Crystal, Space group, experiment, Functional, Result
Na2BaNpCl8, P2/m, -, r²SCAN+U, calculated min. direct gap 1.71 eV; calculated band-gap energy (incl. SOC) 1.69 eV
ilmenite-type lithium metaniobate, R-3, "LiNbO3 (R3c): smallest direct gap = 3.9 eV (single crystal, 298 K, direct transition), optical gap = 3.72 eV (single crystal, nominally pure, congruent composition (Li-deficient), optical transmission edge)", HSE06, calculated min. direct gap 5.50 eV; calculated band-gap energy (incl. SOC) 5.50 eV
RbTcHCl6, P1, -, HSE06, calculated min. direct gap 2.93 eV
C14H11O4Rb, C2/c, -, r²SCAN+rVV10, calculated min. direct gap 3.94 eV